Simulation summary

Task: estimate the rev-vdW-DF2 result for the reaction N2H4* → 2 NH2* on Ir(111) precovered with 7.8 CO per nm² (1.03 nm² cell) (remark: the layer rearranges into a higher form than its reference, and a lower one may exist; the saddle is mainly another motion than the bond's breaking).
Answer: transition-state N–N bond length for the bond being broken 2.58 angstrom, imaginary frequency of the transition state (magnitude, rigid slab) 308 cm^-1, net Bader charge of the adsorbate at the transition state -0.31 e and ZPE correction to Ea,fwd -0.18 eV

Q: What does rev-vdW-DF2 give for the reaction N2* → 2 N* on Si-terminated NbSi2(10-12) precovered with 15.6 Si per nm² (1.53 nm² cell) (remark: the layer has a lower arrangement that the search missed; the barrier may be far too high, as the path may not begin at the reactant's lowest pose; the layer is metastable)?
A: The transition-state N–N bond length for the bond being broken is 2.00 angstrom, the imaginary frequency of the transition state (magnitude, rigid slab) is 465 cm^-1, the net Bader charge of the adsorbate at the transition state is -3.40 e and the ZPE correction to Ea,fwd is 0.01 eV.